r²SCAN+rVV10 predicts that Cs3Ta2S11 [P21/c] has a m_h* (∥ b) of 4.2 m_0, a hole effective mass at 4° from the c axis of 11 m_0 and a hole mass 4° off the bc-plane normal of 42 m_0.
r²SCAN+rVV10 predicts that CeHICl [P-3m1, no. 164] has a hole effective mass m_h* in the (001) plane of 3.4 m_0.
r2SCAN meta-GGA gives Nb2CoIrGe2 [Pm] a m_h* (∥ b) of 0.96 m_0, an a-axis hole mass m_h,a of 0.98 m_0 and an effective mass of holes along c* of 2.2 m_0.
r2SCAN meta-GGA gives ZnSrOSe [Cmc2₁, no. 36] an a-axis hole mass m_h,a of 0.30 m_0, a m_h* (∥ b) of 1.4 m_0 and a hole effective mass along [001] of 2.9 m_0.
r²SCAN+rVV10 predicts that NpSrTl₂S₄ [P2/m, no. 10] has a m* of holes at 6° from the normal to (001) of 0.37 m_0, a m_h* (∥ b) of 0.64 m_0 and a m* of holes at 6° from the a-axis of 1.1 m_0.
r²SCAN+U gives V₂Co₂PbO₈ [I4₁cd, no. 110] a hole effective mass m_h* in the (001) plane of 22 m_0 and a hole effective mass along [001] of 4.5 m_0.
r2SCAN meta-GGA predicts that ZnNa₂H₄ [Pnma, no. 62] has a m_h* (∥ b) of 1.9 m_0, an a-axis hole mass m_h,a of 2.1 m_0 and a hole effective mass along [001] of 3.1 m_0.
r²SCAN+U+rVV10 predicts that Mn₃K₂Br₂Cl₆ [R-3m, no. 166] has a hole effective mass m_h* in the (001) plane of 1.6 m_0.
r²SCAN+rVV10 predicts that C₁₈H₁₀Cl₂O₂ [P-1, no. 2] has a hole mass 24° off the (010) normal of 3.1 m_0, a hole eff. mass (4° from [011]) of 5.3 m_0 and a hole mass 13° off the bc-plane normal of 24 m_0.
r2SCAN meta-GGA predicts that NbCa₂N₃ [Cmc2₁, no. 36] has a hole effective mass along [001] of 2.2 m_0, an a-axis hole mass m_h,a of 4.9 m_0 and a m_h* (∥ b) of 16 m_0.
r2SCAN meta-GGA predicts that NaNS₂O₄F₂ [P2₁/c, no. 14] has a hole effective mass along [001] of 3.6 m_0 and a m_h* (∥ b) of 15 m_0.
r²SCAN+rVV10 predicts that MgCaK₂Sb₂ [P-4m2, no. 115] has a hole effective mass m_h* in the (001) plane of 1.4 m_0 and a hole effective mass along [001] of 27 m_0.
r2SCAN meta-GGA gives RbLiThO3 [Cmcm] a hole effective mass along [001] of 0.65 m_0 and an a-axis hole mass m_h,a of 2.1 m_0.
r2SCAN meta-GGA gives CaTi(PO4)2 [P-3m1] a hole effective mass m_h* in the (001) plane of 9.5 m_0 and a hole effective mass along [001] of 4.4 m_0.
r2SCAN meta-GGA predicts that Rb₂AgBF₆ [P1, no. 1] has a m_h* (∥ b) of 7.6 m_0 and an a-axis hole mass m_h,a of 24 m_0.
r2SCAN meta-GGA gives SbP5O14 [Pnma] a m_h* (∥ b) of 4.2 m_0, an a-axis hole mass m_h,a of 11 m_0 and a hole effective mass along [001] of 13 m_0.
r2SCAN meta-GGA gives CsSrH2F [P4/mmm] a hole effective mass m_h* in the (001) plane of 0.88 m_0 and a hole effective mass along [001] of 1.6 m_0.
r²SCAN+rVV10 gives C₁₄H₁₅N₃OS₂ [P-1, no. 2] an effective hole mass along a direction 5 degrees from the crystallographic b axis of 10 m_0 and a hole mass 5° off the bc-plane normal of 26 m_0.
r²SCAN+rVV10 predicts that BiAu₂Rb₄Sb [Amm2, no. 38] has a hole effective mass along [001] of 1.4 m_0, a m_h* (∥ b) of 2.7 m_0 and an a-axis hole mass m_h,a of 2.8 m_0.
r2SCAN meta-GGA predicts that EuNaAsS₄ [Ama2, no. 40] has an a-axis hole mass m_h,a of 27 m_0.
r²SCAN+rVV10 gives InAgTeSe [Cc, no. 9] a m* of holes at 14° from the normal to (001) of 0.30 m_0, a m_h* (∥ b) of 0.68 m_0 and a m* of holes at 14° from the a-axis of 0.72 m_0.
r2SCAN meta-GGA gives Li₃B₅O₁₀H₂ [P4₁2₁2, no. 92] a hole effective mass m_h* in the (001) plane of 21 m_0 and a hole effective mass along [001] of 39 m_0.
r²SCAN+rVV10 gives Ba₃P₂Se₈ [P-3m1, no. 164] a hole effective mass m_h* in the (001) plane of 0.40 m_0.
r2SCAN meta-GGA gives Al₃KCs₂F₁₂ [R-3m, no. 166] a hole effective mass m_h* in the (001) plane of 16 m_0 and a hole effective mass along [001] of 24 m_0.